- Ba2HgF8 (Immm, orthorhombic): DFT (r2SCAN) ⟨q_Bader⟩(Ba) 1.74 e, ⟨q_Bader⟩(Hg) 1.79 e, ⟨q_Bader⟩(F) -0.66 e
- Sr4Th3ZrN8 (R-3m, rhombohedral): DFT (r2SCAN) ⟨q_Bader⟩(Sr) 1.43 e, ⟨q_Bader⟩(Th) 2.33 e, ⟨q_Bader⟩(Zr) 2.29 e, ⟨q_Bader⟩(N) -1.88 e
- SrFeGaP (P4/nmm, tetragonal): DFT (r2SCAN) ⟨q_Bader⟩(Sr) 1.36 e, ⟨q_Bader⟩(Fe) 0.46 e, ⟨q_Bader⟩(Ga) -0.48 e, ⟨q_Bader⟩(P) -1.34 e
- Na5InI6 (C2/m, monoclinic): r2SCAN+rVV10 ⟨q_Bader⟩(Na) 0.87 e, ⟨q_Bader⟩(In) 0.62 e, ⟨q_Bader⟩(I) -0.83 e
- Ba2Pt3Zn5 (Ibam, orthorhombic): DFT (r2SCAN) ⟨q_Bader⟩(Ba) 1.29 e, ⟨q_Bader⟩(Pt) -1.16 e, ⟨q_Bader⟩(Zn) 0.18 e
- LiMn4O8 (P212121, orthorhombic): r2SCAN+U ⟨q_Bader⟩(Li) 0.91 e, ⟨q_Bader⟩(Mn) 1.94 e, ⟨q_Bader⟩(O) -1.09 e
- Tm2Te4SO14 (P-1): DFT (r2SCAN) ⟨q_Bader⟩(Tm) 2.31 e, ⟨q_Bader⟩(Te) 2.43 e, ⟨q_Bader⟩(S) 4.09 e, ⟨q_Bader⟩(O) -1.32 e
- Cs2CaMgSb2 (P-4m2, tetragonal): r2SCAN+rVV10 ⟨q_Bader⟩(Cs) 0.69 e, ⟨q_Bader⟩(Ca) 1.36 e, ⟨q_Bader⟩(Mg) 1.46 e, ⟨q_Bader⟩(Sb) -2.10 e
- Pd15Zn4Sb (P4/mmm, tetragonal): DFT (r2SCAN) ⟨q_Bader⟩(Pd) -0.20 e, ⟨q_Bader⟩(Zn) 0.57 e, ⟨q_Bader⟩(Sb) 0.70 e
- CaZnSnAs2 (Cmc21, orthorhombic): DFT (r2SCAN) ⟨q_Bader⟩(Ca) 1.44 e, ⟨q_Bader⟩(Zn) 0.53 e, ⟨q_Bader⟩(Sn) 0.47 e, ⟨q_Bader⟩(As) -1.22 e
- Au6GaAl2 (C2/c, monoclinic): DFT (r2SCAN) ⟨q_Bader⟩(Au) -0.77 e, ⟨q_Bader⟩(Ga) 0.73 e, ⟨q_Bader⟩(Al) 1.95 e
- ScAl2Ge (I4/mmm, tetragonal): DFT (r2SCAN) ⟨q_Bader⟩(Sc) 1.37 e, ⟨q_Bader⟩(Al) -0.08 e, ⟨q_Bader⟩(Ge) -1.22 e
- TiRh6Al5 (Cmmm, orthorhombic): DFT (r2SCAN) ⟨q_Bader⟩(Ti) 1.54 e, ⟨q_Bader⟩(Rh) -1.94 e, ⟨q_Bader⟩(Al) 2.03 e
- Ba3Pt2Sn3 (Cmcm): DFT (r2SCAN) ⟨q_Bader⟩(Ba) 1.22 e, ⟨q_Bader⟩(Pt) -1.40 e, ⟨q_Bader⟩(Sn) -0.28 e
- NiAuF5 (C2/c, monoclinic): r2SCAN+U ⟨q_Bader⟩(Ni) 1.53 e, ⟨q_Bader⟩(Au) 1.57 e, ⟨q_Bader⟩(F) -0.62 e
- MgSbO2Br (P21/m, monoclinic): r2SCAN+rVV10 ⟨q_Bader⟩(Mg) 1.75 e, ⟨q_Bader⟩(Sb) 1.91 e, ⟨q_Bader⟩(O) -1.45 e, ⟨q_Bader⟩(Br) -0.77 e
- MgPtAl3 (Pnma, orthorhombic): DFT (r2SCAN) ⟨q_Bader⟩(Mg) 1.54 e, ⟨q_Bader⟩(Pt) -4.54 e, ⟨q_Bader⟩(Al) 1.00 e
- NbRu6Al5 (Immm): DFT (r2SCAN) ⟨q_Bader⟩(Nb) 1.37 e, ⟨q_Bader⟩(Ru) -1.89 e, ⟨q_Bader⟩(Al) 2.00 e
- MgCu2Al5 (Immm): DFT (r2SCAN) ⟨q_Bader⟩(Mg) 1.57 e, ⟨q_Bader⟩(Cu) -2.18 e, ⟨q_Bader⟩(Al) 0.56 e
- CsK2Tl3F6 (C2/m, monoclinic): DFT (r2SCAN) ⟨q_Bader⟩(Cs) 0.88 e, ⟨q_Bader⟩(K) 0.88 e, ⟨q_Bader⟩(Tl) 0.81 e, ⟨q_Bader⟩(F) -0.84 e
- MgTiAl2 (P4/mmm, tetragonal): DFT (r2SCAN) ⟨q_Bader⟩(Mg) 1.52 e, ⟨q_Bader⟩(Ti) 0.70 e, ⟨q_Bader⟩(Al) -1.11 e
- Y2GeP (Cmcm, orthorhombic): DFT (r2SCAN) ⟨q_Bader⟩(Y) 1.71 e, ⟨q_Bader⟩(Ge) -1.44 e, ⟨q_Bader⟩(P) -1.97 e
- SrZnAsI (R-3m, rhombohedral): r2SCAN+rVV10 ⟨q_Bader⟩(Sr) 1.46 e, ⟨q_Bader⟩(Zn) 0.55 e, ⟨q_Bader⟩(As) -1.27 e, ⟨q_Bader⟩(I) -0.74 e
- Ca3CuGe2 (Pnma, orthorhombic): DFT (r2SCAN) ⟨q_Bader⟩(Ca) 1.36 e, ⟨q_Bader⟩(Cu) -0.60 e, ⟨q_Bader⟩(Ge) -1.74 e